crystal; symmetry; functional; interband ε2 at 0.5 eV; interband ε2 at 0.75 eV; interband ε2 at 1 eV; interband ε2 at 1.25 eV; interband ε2 at 1.5 eV; interband ε2 at 2 eV
Ag3Au2In2; C2/m; DFT-r2SCAN; 65; 40; 38; 35; 29; 15